compound & functional & remark & electron barrier [eV] & hole barrier [eV] \\
\hline
Ga/BP(110) metal-semiconductor junction & r2SCAN with HSE06 band edges & this method failed a lab check: a barrier's change between two contacts on one III–V crystal; this method failed a lab check: a barrier's change between two nitrides or other such compounds on Si or Ge & 1.46 & 0.49 \\